| Compound | Space group | System | expt. | Functional | Result |
|---|---|---|---|---|---|
| HP-bismuth(III) oxide | - | -0.8% biaxial strain in the (0001) plane | unstrained Bi2O3 (β, tetragonal, P-421c): band gap = 2.58 eV | DFT-r2SCAN | calculated lowest direct bandgap 2.103 eV |
| strontium titanium zirconium oxide Sr₃Ti₂ZrO₉ | #164 | - | - | evGW@r2SCAN | calculated lowest direct bandgap 5.054 eV |
| ordered Mg₀.₂₅Zn₀.₂₅Cd₀.₅Te | #8 | - | - | evGW0@PBEsol | calculated lowest direct bandgap 1.912 eV |
| MgZrIrAl intermetallic | #216 | - | - | GW (G₀W₀@PBE) | calculated lowest direct bandgap 1.603 eV |
| zinc blende aluminum antimonide | - | - | smallest direct gap = 2.3 eV (300 K) | DD-RSH-CAM | calculated lowest direct bandgap 2.117 eV |
| CsScSeTe | R3m | on the lattice of CsYSeTe | - | GW (G₀W₀@HSE06) | calculated lowest direct bandgap 2.859 eV |
| RbSrCO₃F | #187 | on the lattice of KSrCO3F | - | MS2 | calculated lowest direct bandgap 4.756 eV |
| barium orthogermanate | #139 | +2% uniaxial strain along [001] | - | DFT-HSE06 | calculated lowest direct bandgap 4.496 eV; energy difference ΔE with respect to the unstrained lattice 2.005 meV per atom; uniaxial stress (tension positive) 2.065 GPa |
| mercury indium selenide HgIn₂Se₂ | #166 | - | - | DFT-r2SCAN | calculated lowest direct bandgap 1.008 eV |
| CdGa₄P₄Se | #160 | -0.5% uniaxial strain along [0001] | - | GW (G₀W₀@PBE) | calculated lowest direct bandgap 2.119 eV |
| wurtzite zinc oxide | #186 | +0.5% uniaxial strain along [1-100] | unstrained ZnO (wurtzite, P63mc): band gap = 3.2 eV | HISS | calculated lowest direct bandgap 3.467 eV; energy difference ΔE with respect to the unstrained lattice 0.130 meV per atom; uniaxial stress (tension positive) 0.717 GPa |
| Mg₃STe₂ | #44 | - | - | GW (G₀W₀@HSE06) | calculated lowest direct bandgap 3.795 eV |
| sodium magnesium aluminum sulfide NaMg₂AlS₄ | #121 | -1.2% biaxial strain in the (100) plane | - | DSH | calculated lowest direct bandgap 5.589 eV |
| orthorhombic silver aluminate | - | +4.5% uniaxial strain along [001], other dimensions held | - | GW (G₀W₀@PBEsol) | calculated lowest direct bandgap 2.358 eV |
| Cd2SiS4 | I-42m | +2% uniaxial strain along [100] | - | DFT-PBEsol | calculated lowest direct bandgap 2.438 eV |
| ordered Ge₀.₃Si₀.₇ | #119 | - | - | DFT-HSE06 | calculated lowest direct bandgap 0.935 eV; direction-averaged hole mass mh (harmonic mean) 0.194 m0 |
| Si₃GeSn₂ | #119 | +2% biaxial strain in the (001) plane | - | B3LYP | calculated lowest direct bandgap 0.876 eV |
| ordered AgBTe₀.₅SSe₀.₅ | #5 | +3.6% biaxial strain in the (001) plane, other dimensions held | - | DFT-HSE06 | calculated lowest direct bandgap 2.331 eV |
| Ge₅Si | #156 | - | - | GFN1-xTB (tight binding) | calculated lowest direct bandgap 0.272 eV |
| Rb2NaIrO6 | Fm-3m | - | - | GW (G₀W₀@r2SCAN) | calculated lowest direct bandgap 1.736 eV; median of the optical transition energies 3.317 eV |
| francium scandium fluoride Fr₃ScF₆ | #87 | - | - | DFT-HSE06 | calculated lowest direct bandgap 7.853 eV |
| AuPS₂ | #8 | - | - | HSE06+D3 | calculated lowest direct bandgap 1.265 eV |
| ordered Sc₀.₂₅In₀.₅Al₀.₂₅N | #25 | - | - | DFT-r2SCAN | calculated lowest direct bandgap 1.757 eV |
| Mg5Zn2O7 | I4/mmm | - | - | TASK | calculated lowest direct bandgap 5.416 eV |